{"formula": "Ru(0001), with a quarter layer of O in hcp hollows (2×2)", "case": "Xe atom (bonded to Ru of the surface) of reacted XeF2 (split into Xe (on Ru) and 2 × F (on Ru)), coverage 0.99 per nm²", "xc": "RPBE ΔSCF on r2SCAN+rVV10 geometries", "remark": "not checked against measurements; other products may be lower", "ΔEB(Xe 3d5/2) relative to Xe bound to 2 F in XeF2(g), with the adsorbate-free work function φ added to the Fermi-referenced EB [eV]": -4.45}
{"formula": "pseudomorphic GaP on Si(001)", "case": "mean line of the regular Ga atoms inside the GaP in a stack", "xc": "PBEsol on HSE06 geometries", "remark": "one small model of the interface", "RMS deviation of per-atom initial-state Ga 2p shifts from their mean [eV]": 0.02}
{"formula": "β-Si3N4(0001) with 6.0 NH2/nm² and 6.0 NH/nm²", "case": "band of the antisymmetric N-H stretch of weakly hydrogen-bonded NH2 bonded to Si (2 modes per cell) at the reacting site before the step N-H* + SiMe2(NMe2)2 → N-SiMe(NMe2)2* + CH4, computational cell 1.5 nm² in area", "xc": "rev-vdW-DF2", "remark": "such values missed their lab check in r2SCAN+rVV10", "intensity-weighted ⟨ν̃_harm⟩ [1/cm]": 3491}
{"formula": "anatase TiO2", "sg": "I4_1/amd, #141", "case": "Ni at an interstitial site (Ni_i)", "xc": "G0W0 from r2SCAN + r2SCAN relaxation energies", "remark": "a lower state may be missing; less sure for a partly filled d or f shell; the host's gap is unsure; not converged with the cell's size; not checked against measurements", "charge-state transition level (+3/+2) referenced to the VBM [eV]": 1.89}
{"formula": "bare Cu(100) substrate", "case": "ordered monolayer of the phosphonic acid C6H7O3P (R-PO(OH)2 → RPO3* + H2, R = phenyl), 5.26 molecules/nm², 2 per cell", "xc": "optB88-vdW on rev-vdW-DF2 geometries", "remark": "this kind of calculation missed its lab check; such changes were mostly too negative; noisy by about 0.05 eV", "work-function modification Δϕ due to the coating [eV]": -0.04}
{"formula": "amorphous Ta2O5 film surface with an areal OH density of 4.7/nm²", "case": "reaction Ru(tmm)(CO)3 → Ru(tmm)(CO)2* + CO (Ru(tmm)(CO)3 = tricarbonyl(trimethylenemethane)ruthenium) at a full inhibitor layer of bis(dimethylamino)dimethylsilane (bound by SiMe2(NMe2)2 + H* → SiC4H12N* + C2H7N; 3.1 per nm²), less one molecule per cell,, supercell area 1.27 nm², p_gas = 10 Pa", "xc": "transition-state theory on optB88-vdW//r2SCAN+rVV10", "remark": "not checked against measurements; one patch of a glass that a learned potential made; other bonds change too; the slab has a lower form; with estimated vibrations", "log10(net TOF / s⁻¹) at 150 °C, without competing reactions": -13.6, "log10(net TOF / s⁻¹) at 250 °C, without competing reactions": -11.2, "log10(net TOF / s⁻¹) at 350 °C, without competing reactions": -9.5}
{"formula": "otherwise unpassivated GaN(11-20) surface", "case": "reaction NH2* → NH* + H* (decomposition of an adsorbed fragment; the group's H moves to a surface N atom that is three or more bonds from its site, and its N atom bonds to a surface Ga atom that is two bonds from its site) at two bonded surface atoms (Ga-NH2 and N-H), slab model with a 1.14 nm² lateral cell", "xc": "HSE06-D3(BJ)//r2SCAN+rVV10", "remark": "not checked against measurements", "ΔE_rxn [eV]": 1.71, "reaction energy for forming the product at the most favourable site found [eV]": 1.56}
{"formula": "(10-10) 180° domain wall decorated with a nitrogen vacancy in wurtzite AlN", "case": "zigzag wall with the IDB* structure, biaxial strain ⊥ c = -2%, q = +1, wall area 92 Å²/defect, wall planarity enforced during motion", "xc": "LDA on r2SCAN+rVV10 geometries", "remark": "not checked against measurements", "Eb of the pristine domain wall (same wall area) [eV]": 3.702}
{"formula": "3C-SiC", "sg": "F-43m, #216", "case": "vacant C site adjacent to a vacant C site (VC–VC), minimum-energy configuration at every charge state", "xc": "hybrid DFT (HSE06)", "remark": "not checked against measurements", "relaxation volume of the defect with charge 0 [Å3]": -2.5, "(dE_f/dε_∥)_min over orientations, (001) biaxial strain, tension positive, q = 0 [meV/%]": -26, "max. slope of formation energy vs. (001) biaxial tensile strain across orientational variants of the defect, charge 0 [meV/%]": 85, "lowest slope of formation energy vs. tensile strain among defect orientations, uniaxial stress along [110], charge 0 [meV/%]": -86, "dE_f/dε for uniaxial stress ∥ [110] (ε > 0 in tension, q = 0, max. over orientations) [meV/%]": 176}
{"formula": "InGaZnO4 in the amorphous phase", "case": "In atom (bonded to 4 O; to 5 O without the defect; 2.67 Å from the defect) at an O vacancy (charge +2; the missing O was bonded to 2 In and 2 Ga; nearest metals Ga at 2.2 Å, In at 2.3 Å, Ga at 2.3 Å, In at 2.7 Å and Zn at 3.0 Å)", "xc": "LAK on r2SCAN geometries", "remark": "such values missed their lab check, which had only other elements; a learned potential made the glass; includes a lasting rearrangement of the glass", "C_Q (e²qQ/h) of ¹¹⁵In [MHz]": 182}
{"formula": "bixbyite In2O3", "case": "Fe at an interstitial site (Fe_i), net charge: +3, number of unpaired electrons: 5", "xc": "PBEsol (partly with r2SCAN force constants) + T-matrix", "remark": "not checked against measurements; the defect's scattering is probably a little low; a weak resonance can come from the cell's size; leaves out scattering by the defect's spin or reorientation; rough, as an atom is too loosely held to be harmonic", "frequency of resonant phonon scattering [THz]": 0.96}
{"formula": "anatase TiO2 with 2 Ga for Ti and 2 interstitial H in 8 formula units", "case": "lowest arrangement found, stress-free, space group P21, the ideal anatase cell's axes a ≤ b, single domain at 0 K and fixed strain", "xc": "DFT-LDA", "remark": "the same calculation in r2SCAN+rVV10 missed its lab check", "dielectric constant along b between fields of ±1 MV/cm": 37.6, "induced polarization along b at 1 MV/cm (stiffer sense) [μC/cm2]": 3.21, "volumetric capacitive energy density at 1 MV cm⁻¹ along b, for the field sign giving the smaller induced polarization [J/cm³]": 1.60, "P_ind along b at 1 MV/cm (softer field polarity) [μC/cm2]": 3.26, "volumetric capacitive energy density at 1 MV cm⁻¹ along b, for the field sign giving the larger induced polarization [J/cm³]": 1.63}
{"formula": "amorphous SiO2 film surface with an areal OH density of 4.1/nm²", "case": "H2O adsorbed on a full inhibitor layer of trimethoxy(propyl)silane (bound by Si(nPr)(OMe)3 + H* → SiC5H13O2* + CH4O; 2.8 per nm²), 1.45 nm² of surface per supercell", "xc": "transition-state theory on ωB97M-V//r2SCAN+rVV10", "remark": "r2SCAN+rVV10 missed its lab check on layers' densities and losses; one patch of a glass that a learned potential made; the slab has a lower form", "molecular desorption activation energy from the local Arrhenius slope at 250 °C [eV]": 0.30, "log10(k_des/s⁻¹) for molecular desorption at 150 °C": 12.3, "log10(k_des/s⁻¹) for molecular desorption at 250 °C": 13.0}
{"formula": "silicon dangling bond back-bonded to three silicon atoms near the interface of SiO2 with Si(001) (model #3)", "case": "0.8 Å into the Si from interface 2, total charge +1, reaction: Si-H + H on an anion → bare Si + H2", "xc": "DFT (r2SCAN)", "remark": "one path at one site in one model; the H2 is bound to the site; the same calculation in HSE06 missed its lab check", "reverse barrier [eV]": 0.21}
{"formula": "amorphous indium gallium zinc oxide with an atomic ratio of In:Ga:Zn = 10:1:1", "case": "O atom (bonded to 2 In and 1 Ga at 1.83 to 2.15 Å), pristine structure from quench run 2", "xc": "r2SCAN with semicore states", "remark": "such values missed their lab check; a learned potential made the glass", "¹⁷O NMR quadrupolar coupling parameter C_Q [MHz]": 5.51}
{"formula": "formation of [Hf(O2)(OH)4(H2O)]²⁻ from [Hf(OH)6]²⁻ and H2O2 in aqueous solution with release of H2O", "case": "ligand, in any protonation state: peroxide", "xc": "ωB97M-V/SMD//B3LYP-D4 with 12 explicit outer waters", "remark": "not checked against measurements, and ωB97M-V/SMD's mean absolute error on binding constants is 1.8 log units; a structure keeps a stray imaginary mode", "log10(Keq) at T = 25 °C": 4.5, "standard-state reaction Gibbs free energy (25 °C) [kJ/mol]": -25.6}
{"formula": "the aqueous cleavage of the Si-O bond of Si(CH3)3-OSi(OH)3 (a cluster model of a silylated oxide or low-k film) by HF2⁻", "case": "3 further explicit waters, etchant at 1 mol/L, associative path", "xc": "r2SCAN-D4/SMD//B3LYP-D4", "remark": "this method missed its lab check", "Gibbs free energy of the reactant complex relative to the separated reactants at 25 °C [kJ/mol]": 2.6, "Gibbs free energy of the intermediate (adduct) relative to the separated reactants at 25 °C [kJ/mol]": 79.5, "relative free energy of the product complex (PC) at 25 °C, with the sum of the isolated reactants set to zero [kJ/mol]": 6.5}
{"formula": "H_Se in free-standing monolayer GaSe", "xc": "hybrid DFT (HSE06)", "remark": "such sites, shapes and spins missed their lab check", "net magnetic moment from spin at q = -1 [μB]": 0.0, "nearest-neighbor H–Ga distance in charge state -1 [Å]": 1.57, "net Bader charge of H in the -1 charge state [e]": -0.40}
{"formula": "H3PO4-promoted hydrolytic cleavage of the Si–N bond of Si(OSiH3)2(NH2)-NHSiH3 (a cluster representing silicon oxynitride) in water", "case": "associative pathway, 3 additional explicit waters, etchant concentration 1 mol/L", "xc": "ωB97M-V/C-PCM//B3LYP-D4", "remark": "this method missed its lab check", "Gibbs free energy of the reactant complex relative to the separated reactants at 25 °C [kJ/mol]": 16.4, "Gibbs free energy of the first transition state (Si-O bond formation) relative to the separated reactants at 25 °C [kJ/mol]": 27.1, "Gibbs energy change from the separated reactants to the first intermediate (adduct) at 25 °C [kJ/mol]": -17.4, "Gibbs free energy of the second transition state (H transfer) relative to the separated reactants at 25 °C [kJ/mol]": 35.4, "G_rel of intermediate 2 (adduct, 25 °C, reference: reactants at infinite separation) [kJ/mol]": -7.2, "ΔG(TS3, Si–O formation) vs. separated reactants at 25 °C [kJ/mol]": 15.1}
{"formula": "gaseous Rh(CO)(NH3)⁺", "case": "cation of: ammine(carbonyl)rhodium", "xc": "ωB97M-V//ωB97X-D3(BJ)", "remark": "a ground state's spin is unsure", "lowest-energy spin multiplicity": 3}
{"formula": "otherwise clean Ge(001)-(2×1) with the first atom dimerised to one As atom", "case": "reaction H* + H* → H2(g) (recombinative desorption) at neighbouring atoms of two dimers in one row (Ge-H and Ge-H), slab model with a 2.56 nm² lateral cell", "xc": "HSE06-D3(BJ)//r2SCAN+rVV10", "remark": "not checked against measurements", "energy of reaction to the separated products [eV]": 1.30, "reaction energy ΔE before by-product desorption, products adsorbed [eV]": 1.21, "energy required to desorb the gaseous product [eV]": 0.09}
{"formula": "one Cr atom on a free-standing octahedral (1T) PtSe2 monolayer missing one Se atom from its upper face", "case": "adatom binding site reached from the lower side", "xc": "r2SCAN+rVV10", "Bader partial charge of chromium [e]": 0.80, "minimum Cr–Se distance [Å]": 2.51}
{"formula": "gaseous PGMEA⁺", "case": "doublet, rearranged, cation of: 1-methoxy-2-propyl acetate", "xc": "ωB97X-D3(BJ)", "minimum C-H distance [Å]": 1.093, "minimum C-O distance [Å]": 1.274, "shortest C-C distance [Å]": 1.465}
{"formula": "gas-phase reaction LaMe3 → LaMe2 + Me", "xc": "a collision-limit estimate on ωB97M-V//PBE0-D3(BJ)", "remark": "not checked against measurements", "log10 k∞ (s⁻¹), upper bound, 200 °C": -12.3, "log10 k∞ (s⁻¹), upper bound, 300 °C": -7.1, "log10 k∞ (s⁻¹), upper bound, 400 °C": -3.4}